DFT results

Calculations on Mn3Pt5 in Cmmm with r2SCAN yield a mean Bader charge (Mn) of 1.02 e and a mean Bader charge (Pt) of -0.61 e.

With r2SCAN, we obtain for Rh2Sn3 in P63/mmc a mean Bader charge (Rh) of -0.83 e and a mean Bader charge (Sn) of 0.56 e.

With r2SCAN, we obtain for Cs2B2S3O13 in P21/c, #14 a mean Bader charge (Cs) of 0.94 e, a mean Bader charge (B) of 2.45 e, a mean Bader charge (S) of 4.05 e and a mean Bader charge (O) of -1.46 e.

Calculations on ZrCuGeAs in P4/nmm, #129 with r2SCAN yield a mean Bader charge (Zr) of 1.61 e, a mean Bader charge (Cu) of 0.11 e, a mean Bader charge (Ge) of -0.61 e and a mean Bader charge (As) of -1.11 e.

With r2SCAN, we obtain for SrPd4Al6 in P-6m2, #187 a mean Bader charge (Sr) of 1.36 e, a mean Bader charge (Pd) of -2.58 e and a mean Bader charge (Al) of 1.49 e.

With r2SCAN, we obtain for Mg5Pd4In in P4/mmm, #123 a mean Bader charge (Mg) of 1.56 e, a mean Bader charge (Pd) of -1.71 e and a mean Bader charge (In) of -1.00 e.

Calculations on NiAsP in P213, #198 with r2SCAN yield a mean Bader charge (Ni) of 0.14 e, a mean Bader charge (As) of 0.06 e and a mean Bader charge (P) of -0.20 e.

With r2SCAN+rVV10, we obtain for BaEuCu2Sb2 in P-3m1 a mean Bader charge (Ba) of 1.28 e, a mean Bader charge (Eu) of 1.35 e, a mean Bader charge (Cu) of -0.25 e and a mean Bader charge (Sb) of -1.06 e.

With r2SCAN+rVV10, we obtain for Cs3AlBi2 in Ibam, #72 a mean Bader charge (Cs) of 0.67 e, a mean Bader charge (Al) of 1.21 e and a mean Bader charge (Bi) of -1.60 e.

With r2SCAN, we obtain for Y4W2Al3C3 in C2/c, #15 a mean Bader charge (Y) of 1.61 e, a mean Bader charge (W) of 0.52 e, a mean Bader charge (Al) of -0.63 e and a mean Bader charge (C) of -1.87 e.

Calculations on MnNb2Te6 in C2/m, #12 with r2SCAN+rVV10 yield a mean Bader charge (Mn) of 0.83 e, a mean Bader charge (Nb) of 1.12 e and a mean Bader charge (Te) of -0.51 e.

Calculations on V3W3Al in P-1, #2 with r2SCAN yield a mean Bader charge (V) of 0.52 e, a mean Bader charge (W) of -0.82 e and a mean Bader charge (Al) of 0.91 e.